Simulation summary

Calculations on *CH3NC(CH3)NCH2 → *CH3CNCH3 + *CH2N on the Al-terminated (10-11) facet of Ni2Al3 with r2SCAN+rVV10//rev-vdW-DF2 (remark: not checked against measurements) yield a ΔE_rxn (species adsorbed separately) of -0.41 eV.

With RPBE//rev-vdW-DF2, we obtain for cleavage of AlHF* into AlF* + H* on a D0₂₃ ZrAl3(110) slab terminated by Al (remark: this method puts whole depositions too far uphill) a ΔE_rxn (species adsorbed separately) of 0.09 eV.

With r2SCAN+rVV10, we obtain for the reaction Si-O + H2 → Si-H + H-O of one molecule with one Si-O bond in amorphous phase of Zn2SiO4 (at one 1.62 Å bond chosen for a low-energy saddle point, where the Si under attack has 4 O neighbours and the leaving O has 1 Si and 2 Zn, its other bonds lying at 120° and 141° to this one) (remark: this method missed its lab check on reaction energies; a learned potential made the glass; other bonds change too; the search is unsure in glasses with a metal; reducing the cations instead may be far more favourable; the attacked bond doesn't fully break) a ΔEr with respect to the isolated gas molecule and the empty glass host (exothermic if < 0) of 0.91 eV.

With PBE0-D3(BJ) on r2SCAN+rVV10 geometries, we obtain for the reaction Y-O + NH3 → Y-NH2 + H-O of one molecule with one Y-O bond in amorphous phase of Y2Si2O7 (for one 2.39 Å bond chosen for a low-energy transition state, attacked Y bonded to 8 O, leaving O bonded to 1 Si and 2 Y at 92° and 112° to that bond) (remark: the same calculation in r2SCAN+rVV10 missed its lab check on reaction energies; a learned potential made the glass; other bonds change too; the search is unsure in glasses with a metal) a ΔEr with respect to the isolated gas molecule and the empty glass host (exothermic if < 0) of 0.01 eV.

With RPBE//rev-vdW-DF2, we obtain for RhCl(CO)2* + B* → Rh(CO)2* + BCl* on Rh(100) (remark: this method puts whole depositions too far uphill) a ΔE_rxn (species adsorbed separately) of -0.05 eV.

With optB88-vdW//rev-vdW-DF2, we obtain for the reaction Al(CH3CH(CH2)CH3)2F* → Al(CH3CH(CH2)CH3)F* + CH3CH(CH2)CH3* on Al-terminated NiAl(100) (remark: this method puts whole depositions too far uphill) a ΔE_rxn (species adsorbed separately) of -0.37 eV.

With r2SCAN+rVV10//rev-vdW-DF2, we obtain for cyclo[CH(O)CH2CH2CHCHCH2CH2CH]* → cyclo[C(O)CH2CH2CHCHCH2CH2CH]* + H* on Pt(111) (remark: not checked against measurements) a ΔE_rxn (species adsorbed separately) of -1.00 eV.

With r2SCAN+rVV10//rev-vdW-DF2, we obtain for the reaction SiCl3N(CH3)2* → N(CH3)2* + SiCl3* on Si-terminated HfSi(210) (axes b < c < a) (remark: not checked against measurements) a ΔE_rxn (species adsorbed separately) of -1.06 eV.